Calculated properties

PET-MAD-S 1.6 (machine-learned potential) gives ordered In0.5Ga0.5Sb (P3m1, No. 156) an elastic constant C44 of 20.37 GPa, a Poisson's ratio (Hill average) of 0.267, a Vickers hardness (empirical estimate) of 3.695 GPa, a longitudinal speed of sound in a polycrystal of 3.723 km/s, a transverse speed of sound in a polycrystal of 2.099 km/s and an elastic Debye temperature of 219.0 K.

PET-OMAD-S (machine-learned potential) predicts that Cd2Mg3S3Se2 (R3m) has an elastic constant C44 of 12.90 GPa, a Poisson's ratio (Hill average) of 0.371, a longitudinal speed of sound in a polycrystal of 4.443 km/s, a transverse speed of sound in a polycrystal of 2.014 km/s and an elastic Debye temperature of 231.9 K.